| formula | symmetry | theory | result |
|---|---|---|---|
| Mn1 Pa2 S6 | #58 | r2SCAN+rVV10 | mean atomic volume 24.6 Å^3/atom |
| Cs3Li2CeBr8 | P-3m1 | r2SCAN+U | local magnetic moment on Ce 1.00 Bohr magnetons |
| H4 La1 N12 P6 | #39 | r2SCAN meta-GGA | mean Bader effective charge Q$_B$ of La 1.71 e; mean Bader effective charge Q$_B$ of P 3.65 e; mean Bader effective charge Q$_B$ of N -2.12 e; mean Bader effective charge Q$_B$ of H 0.46 e |
| Pb4Hf2Sb2O13 | Imm2 | r2SCAN meta-GGA | avg. Bader vol. (Pb) 21.9 Å3; avg. Bader vol. (Hf) 9.9 Å3; avg. Bader vol. (Sb) 8.9 Å3; avg. Bader vol. (O) 13.7 Å3 |
| Ge2TeSe | R-3m | r2SCAN meta-GGA | mean Bader effective charge Q$_B$ of Ge 0.58 e; mean Bader effective charge Q$_B$ of Te -0.46 e; mean Bader effective charge Q$_B$ of Se -0.70 e |
| Cl5 F1 Sn1 Tl2 | #107 | r2SCAN+rVV10 shifted to the HSE06 gap | optical absorption edge at 1 μm⁻¹ (direct transitions only) 4.68 eV; calculated excess of the optical onset over the energy gap 0.97 eV; optical absorption edge at 10 μm⁻¹ (direct transitions only) 5.33 eV; direct contribution to the absorption coefficient at 589 nm 0.00 per μm; ideal solar cell efficiency for a 0.5 μm thick absorber with direct absorption only 0.0 % |
| Cl1 Li1 Na2 O1 | #123 | r2SCAN meta-GGA | m$_e$* 0.43 m₀ |
| C6 F4 O2 | #14 | r2SCAN + SOC | spin splitting ΔE$_{VB}$ 0.00 meV; valence-band linear Rashba/Dresselhaus spin-splitting coefficient 0.00 eV Å; CB spin splitting 0.00 meV; spin-splitting coefficient α for conduction electrons 0.00 eV Å |